Computed values

UB₄O₈ in C2/c, no. 15
functional: HSE06
computed minimum direct band gap: 3.34 eV
density: 6.13 g/cc
energy above the convex hull of competing phases: 1 meV per atom